Calculated properties

wurtzite GaN [P63mc], Sn_Ga-F_i pair, charge +1, C1 symmetry by PBEsol at r²SCAN's lattice => length of the shortest F–Ga bond at the defect center 1.911 Å